Crystal; Symmetry; Functional; Result
BaLiB9O15; R3c; r²SCAN + spin-orbit coupling; "SOC-induced valence-band spin splitting 0.00 meV; spin splitting of the conduction band 0.00 meV"
TiY2BaN4; Cmcm; r²SCAN + spin-orbit coupling; "SOC-induced valence-band spin splitting 0.00 meV; coefficient α of the SOC-induced valence-band spin splitting 0.00 eV Å; spin splitting of the conduction band 0.00 meV; k-linear conduction-band spin-splitting coefficient 0.00 eV Å"
CdSbAsO6; P-31c; r²SCAN + spin-orbit coupling; "SOC-induced valence-band spin splitting 0.00 meV; coefficient α of the SOC-induced valence-band spin splitting 0.00 eV Å; spin splitting of the conduction band 0.00 meV; k-linear conduction-band spin-splitting coefficient 0.00 eV Å"
PdK2FrF5; P4/mbm; r²SCAN + spin-orbit coupling; "SOC-induced valence-band spin splitting 0.00 meV; coefficient α of the SOC-induced valence-band spin splitting 0.00 eV Å; spin splitting of the conduction band 0.00 meV; k-linear conduction-band spin-splitting coefficient 0.00 eV Å"
C6H4Ag2N8; Pna21; r²SCAN + spin-orbit coupling; "SOC-induced valence-band spin splitting 6 meV; spin splitting of the conduction band 0.00 meV"
Tl2Ag2HgF6; C2/m; r²SCAN + spin-orbit coupling; "SOC-induced valence-band spin splitting 0.00 meV; coefficient α of the SOC-induced valence-band spin splitting 0.00 eV Å; spin splitting of the conduction band 0.00 meV; k-linear conduction-band spin-splitting coefficient 0.00 eV Å"
AlInCdTeSe3; P1; r²SCAN + spin-orbit coupling; "SOC-induced valence-band spin splitting 0.00 meV; coefficient α of the SOC-induced valence-band spin splitting 0.13 eV Å; spin splitting of the conduction band 0.00 meV; k-linear conduction-band spin-splitting coefficient 0.23 eV Å"
CdMgTe2; R3m; r²SCAN + spin-orbit coupling; "SOC-induced valence-band spin splitting 0.00 meV; spin splitting of the conduction band 2 meV; k-linear conduction-band spin-splitting coefficient 0.22 eV Å"
WSe2; P63mc; r²SCAN + spin-orbit coupling; "SOC-induced valence-band spin splitting 0.00 meV; spin splitting of the conduction band 6 meV"
AmBa2NaO6; Fm-3m; r²SCAN + spin-orbit coupling; "SOC-induced valence-band spin splitting 0.00 meV; coefficient α of the SOC-induced valence-band spin splitting 0.00 eV Å; spin splitting of the conduction band 0.00 meV; k-linear conduction-band spin-splitting coefficient 0.00 eV Å"
NH4BPO4F; P213; r²SCAN + spin-orbit coupling; "SOC-induced valence-band spin splitting 5 meV; spin splitting of the conduction band 0.00 meV"
AlAgP2S6; C2; r²SCAN + spin-orbit coupling; "SOC-induced valence-band spin splitting 0.00 meV; spin splitting of the conduction band 0.00 meV"
BaP2TeO8; C2/m; r²SCAN + spin-orbit coupling; "SOC-induced valence-band spin splitting 0.00 meV; coefficient α of the SOC-induced valence-band spin splitting 0.00 eV Å; spin splitting of the conduction band 0.00 meV; k-linear conduction-band spin-splitting coefficient 0.00 eV Å"
C30H28F4N12O6; P-1; r²SCAN + spin-orbit coupling; "SOC-induced valence-band spin splitting 0.00 meV; coefficient α of the SOC-induced valence-band spin splitting 0.00 eV Å; spin splitting of the conduction band 0.00 meV; k-linear conduction-band spin-splitting coefficient 0.00 eV Å"
W2CaSrO8; I-4m2; r²SCAN + spin-orbit coupling; "SOC-induced valence-band spin splitting 0.00 meV; spin splitting of the conduction band 0.00 meV"
LaInTe2; Amm2; r²SCAN + spin-orbit coupling; "SOC-induced valence-band spin splitting 42 meV; coefficient α of the SOC-induced valence-band spin splitting 0.78 eV Å; spin splitting of the conduction band 0.00 meV; k-linear conduction-band spin-splitting coefficient 0.42 eV Å"
C8H8O3S; P21/c; r²SCAN + spin-orbit coupling; "SOC-induced valence-band spin splitting 0.00 meV; coefficient α of the SOC-induced valence-band spin splitting 0.00 eV Å; spin splitting of the conduction band 0.00 meV; k-linear conduction-band spin-splitting coefficient 0.00 eV Å"
Zr2RuPdBi2; I-42d; r²SCAN + spin-orbit coupling; "SOC-induced valence-band spin splitting 0.00 meV; spin splitting of the conduction band 4 meV"
MoCaBa2O6; C2/m; r²SCAN + spin-orbit coupling; "SOC-induced valence-band spin splitting 0.00 meV; coefficient α of the SOC-induced valence-band spin splitting 0.00 eV Å; spin splitting of the conduction band 0.00 meV; k-linear conduction-band spin-splitting coefficient 0.00 eV Å"
Sn2UPbS6; R3; r²SCAN + spin-orbit coupling; "SOC-induced valence-band spin splitting 22 meV; coefficient α of the SOC-induced valence-band spin splitting 0.18 eV Å; spin splitting of the conduction band 56 meV; k-linear conduction-band spin-splitting coefficient 0.27 eV Å"
UK2O2Br4; C2/m; r²SCAN + spin-orbit coupling; "SOC-induced valence-band spin splitting 0.00 meV; coefficient α of the SOC-induced valence-band spin splitting 0.00 eV Å; spin splitting of the conduction band 0.00 meV; k-linear conduction-band spin-splitting coefficient 0.00 eV Å"
NH4NO3 phase II; -; r²SCAN + spin-orbit coupling; "SOC-induced valence-band spin splitting 0.00 meV; spin splitting of the conduction band 0.00 meV"
Pt2SrS4; P21/m; r²SCAN + spin-orbit coupling; "SOC-induced valence-band spin splitting 0.00 meV; coefficient α of the SOC-induced valence-band spin splitting 0.00 eV Å; spin splitting of the conduction band 0.00 meV; k-linear conduction-band spin-splitting coefficient 0.00 eV Å"
batisite (Ti2BaNa2Si4O14); Ima2; r²SCAN + spin-orbit coupling; "SOC-induced valence-band spin splitting 0.00 meV; spin splitting of the conduction band 0.00 meV"